Calculated properties

Task: estimate the HSE result for the ordered Sc<sub>0.5</sub>In<sub>0.5</sub>N(110) surface [P4/mmm] (thickness t = 6.8 Å).
Answer: electron affinity χ 3.31 eV

Task: estimate the PBE+D3(BJ) result for a two-dimensional crystal of VSnS<sub>3</sub>Se [P2<sub>1</sub>/m] (2 monolayers).
Answer: work function Φ 5.60 eV

Task: estimate the HSE06@PBE result for the (11-20) surface of Al3P2As [P3m1] (9.8 Å film).
Answer: electron affinity χ 4.44 eV

Q: What does GGA-PBE give for the (11-20) surface of CuPt-ordered InGaP2 [R3m] (8.1 Å film)?
A: The VBM depth below vacuum is 5.31 eV.

Q: What does rVV10 give for a two-dimensional crystal of MnSb<sub>2</sub>F<sub>12</sub> [P-1] (1 monolayer)?
A: The VBM depth below vacuum is 7.94 eV.

Task: estimate the PW91 result for TiVO<sub>4</sub> [Cmmm].
Answer: density of states within about 0.2 eV of the Fermi energy 0.494 states/eV per atom, spin polarization around the Fermi energy 99.98 % and largest local magnetic moment (spin contribution) 0.958 μB

Task: estimate the GGA-PBEsol result for ordered CdSe<sub>0.8</sub>Te<sub>0.2</sub> [Cm].
Answer: unit-cell edge length a 7.549 angstrom, cell length b 21.82 angstrom and cell parameter along the c axis 4.364 angstrom

Q: What does PET-MAD-S 1.6 (machine-learned potential) give for LiBi [P4/mmm]?
A: The ΔH<sub>f</sub> is -0.41 eV/atom.

Q: What does MS2 give for Ru<sub>3</sub>HgC [R-3m] (remark: doubtful)?
A: The density of states within about 0.4 eV of the Fermi energy is 0.657 states/eV per atom and the spin polarization around the Fermi energy is -12.40 %.

Q: What does GGA-PBEsol give for K<sub>5</sub>Ca<sub>2</sub>P<sub>3</sub> [I4/mmm]?
A: The ΔH<sub>f</sub> is -0.60 eV/atom.

Task: estimate the PBE+D3(BJ) result for a sheet of W3MoS7Te [Cm] (1 layer).
Answer: ΔH<sub>f</sub> -0.74 eV/atom

Q: What does GGA-PBEsol give for the (10-10) surface of NbW2 [P-3m1] (3.9 Å film)?
A: The work function Φ is 4.47 eV.

Task: estimate the HSE03 result for In<sub>3</sub>P<sub>2</sub>As [P3m1].
Answer: calculated smallest direct gap 0.857 eV

Q: What does revPBE+D3(BJ) give for neutral tin on the silicon site (site 1 of 2) in Sn<sub>3</sub>GeSi<sub>2</sub>N<sub>8</sub> [Pm] (28-atom supercell, elemental reference states) (remark: doubtful: it includes the strain energy of another functional's geometry)?
A: The E<sub>f</sub> is 3.28 eV.

Q: What does r2SCAN+D3(BJ) give for Sb<sub>2</sub>S<sub>3</sub> (antimony sulfide) [C2/m]?
A: The unit-cell edge length a is 14.29 angstrom, the cell length b is 3.787 angstrom and the cell parameter along the c axis is 9.456 angstrom.

Q: What does LAK give for a sheet of Mo2SSe3 [P2/m] (2 layers)?
A: The electron affinity χ is 4.22 eV.

Q: What does GGA-PBEsol give for the ordered PtSn<sub>0.5</sub>Si<sub>0.5</sub>(100) surface [Pmn2<sub>1</sub>] (thickness t = 7.2 Å)?
A: The mean nearest-neighbor separation is 2.433 angstrom, the film thickness (nucleus to nucleus) is 5.692 angstrom and the closest atom–atom distance is 2.320 angstrom.

Q: What does DFT-LDA give for the ordered In<sub>0.25</sub>Al<sub>0.75</sub>N(11-20) surface [P3m1] (thickness t = 6.4 Å)?
A: The electron affinity χ is 4.23 eV.

Q: What does MACE-MPA-0+D3(BJ) (machine-learned potential) give for a neutral gallium vacancy defect (site 3 of 4) in ordered GaTe<sub>0.25</sub>Se<sub>0.75</sub> [P3m1] (32-atom supercell, elemental reference states)?
A: The E<sub>f</sub> is 2.24 eV.

Q: What does AM05 give for Li8Na4HgPb3 [Pm-3m]?
A: The density of states within about 0.4 eV of the Fermi energy is 0.355 states/eV per atom.

Task: estimate the BLYP result for a neutral nitrogen vacancy defect (site 3 of 4) in α-germanium(IV) nitride (28-atom supercell, Ge-rich conditions) (remark: doubtful: it includes the strain energy of another functional's geometry).
Answer: E<sub>f</sub> 2.17 eV

Q: What does revPBE give for As substituting for Se (next to 3 Ta) in TaSnSe4 [P-3m1] (25% As)?
A: The density of states within about 0.4 eV of the Fermi energy is 0.281 states/eV per atom.

Task: estimate the r²SCAN result for C substituting for N in Ba3NBi [Pm-3m] (25% C) (remark: doubtful: the moment doesn't fit the electron count, so bands are partly filled on this k-mesh).
Answer: total spin moment per cell 1.125 μB and largest local magnetic moment (spin contribution) 0.369 μB

Task: estimate the GGA-PBEsol result for RuCu<sub>2</sub>Al<sub>6</sub> [P-3m1].
Answer: density of states within about 0.4 eV of the Fermi energy 0.388 states/eV per atom

Q: What does rev-vdW-DF2 give for a sheet of GeSb2Se2Te2 [R3m] (1 layer)?
A: The calculated band gap is 0.45 eV.

Q: What does HSE06+D3(BJ)-ATM give for a (11-20)-oriented slab of ordered Mg<sub>0.5</sub>Zn<sub>0.5</sub>Se (parent-cubic {110} orientation, thickness of about 8 Å, with replacement of the outermost selenium by tellurium)?
A: The calculated band gap is 3.17 eV.

Task: estimate the SevenNet-0 (machine-learned potential) result for AsVO<sub>4</sub> [Cmcm].
Answer: bulk modulus B<sub>0</sub> 78 GPa

Q: What does MACE-MPA-0 (machine-learned potential) give for the (100) surface of alpha-cristobalite SiO2 [P43212] (7.5 Å film)?
A: The surface formation energy is 0.52 J/m².
Measurements on SiO2 (phase not stated) find a mean surface energy of 0.3 J/m².

Q: What does GGA-PBEsol give for the (11-20) surface of MnCoS2 [R-3m] (3.4 Å film) (remark: doubtful)?
A: The surface formation energy is 0.44 J/m².

Task: estimate the GGA-PBE result for the (110) surface of zinc-blende SnC [F-43m] (5.4 Å film, hydrogen-capped).
Answer: VBM depth below vacuum 4.72 eV

Task: estimate the GGA-PBE result for the CoNiSi<sub>2</sub>(110) surface [Pmm2] (thickness t = 6.6 Å).
Answer: net magnetic moment μ 0.01 μB/atom

Q: What does GGA-PBE give for the (10-10) surface of ScAlN2 [R-3m] (3.5 Å film) (remark: doubtful: it includes the strain energy of another functional's geometry)?
A: The surface formation energy is 2.13 J/m².